Crystal, System, Method, Remark, C IAO charge (ground state) [e]
nitrided SiO2 film on the polar 4H-SiC surfaces, C atom (bonded to 3 Si at 1.81 to 1.85 Å; 1.6 Å from the defect's centre; 0.9 Å into the 4H-SiC from the interface at the C face (000-1) of 4H-SiC) at interstitial H (charge -1; 0.7 Å into the amorphous SiO2 from the interface at the C face (000-1) of 4H-SiC) in a stack, hybrid DFT (HSE06), "one small model of the interface; the H stays a proton, with its electrons on the stack's own atoms", -1.17